Crystal  Case  Method  Remark  Result
SiF$_3$-NHSiH$_3$ + HF reaction in water (Si–N bond breaking, silicon nitride cluster model)  2 added explicit waters, c(etchant) = 1 mol/L, along the associative path  PBE0-D3(BJ)/SMD//B3LYP-D4  this method missed its lab check; in ωB97M-V/SMD it lies below a neighboring minimum, so is no barrier from that side  ΔG of TS2 vs. separated reactants (H transfer, 25 °C) 6.3 kJ/mol
HF$_2$⁻-mediated Ge–O bond scission in the GeO$_2$ model cluster Ge(OH)$_3$-OGe(OH)$_3$ in water  4 added explicit waters, c(etchant) = 1 mol/L, along the associative path  PBE0-D3(BJ)/SMD//B3LYP-D4  this method missed its lab check; in ωB97M-V/SMD it lies below a neighboring minimum, so is no barrier from that side  ΔG of TS2 vs. separated reactants (H transfer, 25 °C) 3.5 kJ/mol
breaking of the Ge-O bond in a cluster model of SiGe, GeH(SiH$_3$)$_2$-OH, on reaction with H$_3$PO$_4$ in the aqueous phase  3 added explicit waters, c(etchant) = 1 mol/L, along the associative path  ωB97M-V/SMD//B3LYP-D4  this method missed its lab check; no saddle was found, so a constrained structure stands in for it  Gibbs free energy of TS2 (Ge–O bond cleavage) relative to the separated reactants at 25 °C 7.6 kJ/mol
aqueous cleavage of the Si-Ge bond of Si(OH)-Ge at a corner of a ten-atom cage cut from silicon and capped with H, as on a (111) face, with Si elsewhere (a cluster model of SiGe) by F⁻  3 added explicit waters, c(etchant) = 1 mol/L, along the associative path  r2SCAN-D4/SMD//B3LYP-D4  this method missed its lab check; no saddle was found, so a constrained structure stands in for it  Gibbs free energy of TS2 (Si–Ge bond cleavage) relative to the separated reactants at 25 °C 36.5 kJ/mol
oxidation of Si(OSiH$_3$)$_2$(OH)-CH$_3$ (a cluster model of low-k organosilicate glass, OSG) at the Si-C bond by H$_2$O$_2$ in the presence of F⁻ in water  3 extra waters included explicitly, relative to the preassociated etchant at 1 M, multistep oxidation path  ωB97M-V/C-PCM//B3LYP-D4  this method missed its lab check; probably too high, as this functional overestimates saddles with a long O-O bond  Gibbs energy of the second transition state relative to the separated reactants, C–O forms, Si–C breaks, O–O breaks and H transfer, 25 °C 160.1 kJ/mol
aqueous cleavage of the Si-Si bond of Si(OH)-Si at a corner of a ten-atom cage cut from silicon and capped with H, as on a (111) face (a cluster model of silicon) by water (helped by H3PO4)  3 added explicit waters, c(etchant) = 1 mol/L, along the associative path  ωB97M-V/C-PCM//B3LYP-D4  this method missed its lab check; no saddle was found, so a constrained structure stands in for it; in ωB97M-V/SMD it lies below a neighboring minimum, so is no barrier from that side  Gibbs free energy of TS2 (Si–Si bond cleavage) relative to the separated reactants at 25 °C 97.0 kJ/mol
Si-H bond cleavage in SiH$_2$(CH$_3$)-H, a cluster model of H-rich SiC or SiCO, by aqueous HF$_2$⁻  3 added explicit waters, c(etchant) = 1 mol/L, along the associative path  LC-ωPBE-D3(BJ)/SMD//B3LYP-D4  this method missed its lab check; in ωB97M-V/SMD it lies below a neighboring minimum, so is no barrier from that side  free energy of the second transition state (Si–H bond breaking and hydrogen transfer) with respect to the isolated reactants at 25 °C 78.9 kJ/mol
HF$_2$⁻-mediated Hf–O bond scission in the HfO$_2$ model cluster Hf(OH)$_3$-OHf(OH)$_3$ in water  no extra explicit H2O, [etchant] = 1 M, pathway where the new group coordinates to the metal first  LC-ωPBE-D3(BJ)/SMD//B3LYP-D4  this method missed its lab check; includes the metal's uptake of water; the metal may hold too few waters; with so few waters the separated reactants lie too high, so the etchant seems too reactive; forms with a further bridge, which can be much lower, were left out  relative free energy of TS2 at 25 °C (Hf-F bond formation, separated reactants taken as zero) -35.7 kJ/mol; Gibbs free energy of the second intermediate (bond intact, new non-water ligand on the metal) relative to the separated reactants at 25 °C -113.3 kJ/mol; ΔG(separated reactants → H-transfer TS3) at 25 °C -64.0 kJ/mol
Si-Ge bond oxidation in an aqueous medium with H$_2$SO$_5$ as the oxidizing agent (SiGe represented by a SiH(OH)$_2$-GeH$_3$ cluster)  3 extra waters included explicitly, relative to the preassociated etchant at 1 M, multistep oxidation path  LC-ωPBE-D3(BJ)/SMD//B3LYP-D4  this method missed its lab check; in ωB97M-V/SMD it lies below a neighboring minimum, so is no barrier from that side  ΔG of TS2 vs. separated reactants (H transfer, 25 °C) 39.6 kJ/mol
the aqueous cleavage of the Si-Si bond of SiH(SiH3)2-SiH3 (a cluster model of silicon) by F⁻  4 further explicit waters, etchant at 1 mol/L, associative path  ωB97M-V/C-PCM//B3LYP-D4  this method missed its lab check; no saddle was found, so a constrained structure stands in for it  Gibbs free energy of TS2 (Si–Si bond cleavage) relative to the separated reactants at 25 °C 98.9 kJ/mol; relative Gibbs energy of the third transition state (Si-O bond formation, 25 °C, separated reactants = 0) 103.7 kJ/mol
aqueous Si–O bond cleavage by H2O, assisted by H$_3$PO$_4$, in the low-k organosilicate model cluster Si(CH$_3$)$_3$-OH  3 added explicit waters, c(etchant) = 1 mol/L, along the associative path  ωB97M-V/SMD//B3LYP-D4  this method missed its lab check; in ωB97M-V/SMD it lies below a neighboring minimum, so is no barrier from that side  ΔG$_{TS2}$ (Si-O breaking + H transfer, T = 25 °C, relative to the free reactants) 75.9 kJ/mol
cleavage of the Si(OH)$_2$-Si back bond (the Si-Si bond) by aqueous OH⁻ and N(CH$_3$)$_4$⁺ on an edge of a ten-atom Si cluster capped with H, representing a Si(100) face  associative mechanism, 3 additional explicit waters, preformed etchant complex at 1 mol/L  ωB97M-V/C-PCM//B3LYP-D4  this method missed its lab check; in ωB97M-V/SMD it lies below a neighboring minimum, so is no barrier from that side  Gibbs free energy of TS2 (Si–Si bond cleavage) relative to the separated reactants at 25 °C -9.9 kJ/mol
OH⁻-mediated Si–O bond scission in the SiO$_2$ model cluster Si(OH)F$_2$-OSiH$_3$ in water  4 added explicit waters, c(etchant) = 1 mol/L, along the associative path  ωB97M-V/SMD//B3LYP-D4  this method missed its lab check; in ωB97M-V/SMD it lies below a neighboring minimum, so is no barrier from that side  TS2 free energy vs. free reactants (2 H transfers, 25 °C) 9.6 kJ/mol
aqueous acid attack by H$_3$O⁺ on cluster-modeled GeO$_2$ (Ge(OGeH$_3$)$_2$(OH)-OGeH$_3$) with hydrolytic Ge-O bond rupture  3 added explicit waters, c(etchant) = 1 mol/L, along the associative path  r2SCAN-D4/SMD//B3LYP-D4  this method missed its lab check; in ωB97M-V/SMD it lies below a neighboring minimum, so is no barrier from that side; probably too high, as the hydronium must stay beside the bond  ΔG of TS2 vs. separated reactants (H transfer, 25 °C) 38.3 kJ/mol